Simulation summary

We ran r²SCAN on Ni$_{3}$RuPt (P$\bar{1}$) and found that its electrons per atom (filled shells, Ni 3d) is 8.7, its band centre from the Fermi level (filled shells, Ni 3d) is -2.13 eV, its electrons per atom (filled shells, Ru 4d) is 7.3, its band centre from the Fermi level (filled shells, Ru 4d) is -3.05 eV, its electrons per atom (filled shells, Pt 5d) is 9.0 and its band centre from the Fermi level (filled shells, Pt 5d) is -4.04 eV.
We ran r²SCAN on Ca$_{2}$MgAu$_{4}$Zn$_{3}$ (P$\bar{4}$m2) and found that its shear modulus is 12.5 GPa, its Young's modulus is 35.4 GPa, its Poisson ratio is 0.42, its density is 8.80 g/cm³, its hydrostatic bulk modulus is 67.5 GPa and its universal anisotropy index is 1.7.
When C$_{18}$H$_{4}$F$_{10}$O$_{6}$ (Aea2) is calculated with r2SCAN+rVV10, the mean Bader charge (C) is 0.73 e, the mean Bader charge (H) is 0.12 e, the mean Bader charge (O) is -1.17 e and the mean Bader charge (F) is -0.66 e.
We ran r²SCAN on Sr2LaRuO6 (No. 14) and found that its electrons per atom (filled shells, O 2p) is 5.0 and its band centre from the valence band top (filled shells, O 2p) is -2.29 eV.
When Pd$_{2}$Pt$_{3}$Zn$_{3}$ (Immm) is calculated with r²SCAN, the reflectance (450 nm) is 63 %, the reflectance (550 nm) is 66 %, the reflectance (633 nm) is 64 % and the reflectance (650 nm) is 64 %.
We ran r²SCAN on CuAl$_{2}$O$_{4}$ (Fd$\bar{3}$m) and found that its sunlight absorbed by an opaque piece is 88 %, its daylight through a 10 nm film is 92 % and its mean interband ε2 from 800 to 2500 nm is 2.8.
When NpHfS$_{4}$ (C2/m) is calculated with r2SCAN+rVV10, the electron mass (at 5° from c) is 2.6 m_e, the electron mass (along b) is 4.1 m_e and the electron mass (at 5° from the normal to the bc plane) is 9.7 m_e.
When FeTaTe4 (C2/m) is calculated with r2SCAN+rVV10, the volume is 26 Å³/atom.
When Sc$_{5}$IrAu$_{4}$ (P4/mmm) is calculated with r²SCAN (remark: metallic, and in good metals electrons carry most of the heat), the bulk over shear modulus is 3.29, the longitudinal sound speed is 4.08 km/s, the transverse sound speed is 1.90 km/s, the mean sound speed is 2.14 km/s, the Debye temperature is 239 K and the minimum lattice thermal conductivity is 0.62 W/(m K).
When La$_{4}$Bi$_{3}$N$_{2}$ (C2/m) is calculated with r2SCAN+rVV10, the states at the Fermi level is 0.45 per eV per atom.
We ran r2SCAN+rVV10 on GeBr$_{2}$ (P2$_{1}$/c) and found that its mean Bader basin volume (Ge) is 20.3 Å³ and its mean Bader basin volume (Br) is 34.5 Å³.
We ran r²SCAN on YCu$_{4}$Zn$_{8}$ (I4/mmm) and found that its states at the Fermi level is 0.41 per eV per atom.
When Y$_{3}$Au$_{4}$Ga$_{7}$ (C2/m) is calculated with r²SCAN, the elastic constant (C11) is 149 GPa, the elastic constant (C12) is 69.4 GPa, the elastic constant (C13) is 62.5 GPa, the elastic constant (C22) is 178 GPa, the elastic constant (C23) is 67.4 GPa and the elastic constant (C33) is 175 GPa.
We ran r2SCAN shifted to the HSE06 gap on AcSnRuO6 (P-31c) and found that its refractive index at 589 nm (across c) is 2.32 and its refractive index at 589 nm (along c) is 2.21.
We ran r2SCAN+U on MgFeTiO$_{4}$ (P4$_{1}$) and found that its hole mass (in the ab plane) is 38 m_e and its hole mass (along c) is 16 m_e.
We ran HSE on Cs2Tl2Se3 (C2/m) and found that its theoretical least direct gap is 0.87 eV, its theoretical band gap with spin-orbit coupling is 0.59 eV and its theoretical least direct gap with spin-orbit coupling is 0.83 eV.
When the 193Ir Mössbauer spectrum of Sr2Ir3Ge (R-3m) is calculated with r²SCAN, the isomer shift against Ir metal (Ir) is 0.42 mm/s.
We ran r²SCAN on NdAg2Ge2 (No. 139) and found that its elastic constant (C11) is 149 GPa, its elastic constant (C12) is 55.0 GPa, its elastic constant (C13) is 66.4 GPa, its elastic constant (C33) is 144 GPa, its elastic constant (C44) is 57.5 GPa and its elastic constant (C66) is 42.1 GPa.
We ran r2SCAN+U on Lu$_{2}$MgCrO$_{6}$ (P$\bar{1}$) and found that its field gradient Vzz (Lu) is -18.9 ×10²¹ V/m², its field gradient's asymmetry (Lu) is 0.51, its quadrupole coupling size (Lu) is 1594 MHz, its highest NQR line (Lu) is 332 MHz, its field gradient Vzz (Mg) is 1.54 ×10²¹ V/m² and its field gradient's asymmetry (Mg) is 0.36.
We ran r²SCAN on La3NiPd (P21/m) and found that its states at the Fermi level per eV per atom of its element (La 5d) is 0.95, its states at the Fermi level per eV per atom of its element (La 4f) is 0.089, its states at the Fermi level per eV per atom of its element (Ni 3d) is 0.33 and its states at the Fermi level per eV per atom of its element (Pd 4d) is 0.13.
When Zr6CuZn (Pm-3) is calculated with r²SCAN, the mean Bader charge (Zr) is 0.52 e, the mean Bader charge (Cu) is -1.63 e and the mean Bader charge (Zn) is -1.49 e.
We ran r2SCAN+U on Sr(VO)$_{2}$(AsO$_{4}$)$_{2}$ (P2$_{1}$2$_{1}$2$_{1}$) and found that its net magnetic moment is 0.0 μB/atom.
We ran r²SCAN on CrRh$_{3}$As$_{4}$ (Pm) and found that its elastic constant (C44) is 61.8 GPa, its elastic constant (C55) is 80.1 GPa, its elastic constant (C66) is 74.5 GPa, its elastic constant (C15) is 5.0 GPa, its elastic constant (C25) is 5.6 GPa and its elastic constant (C35) is 3.3 GPa.
We ran r²SCAN on BaPd$_{2}$InGe (P4/nmm) and found that its absorption of a small sphere in water (400 to 700 nm) is 31 μm²/μm³ and its absorption of a small sphere in water (700 to 1350 nm) is 5.6 μm²/μm³.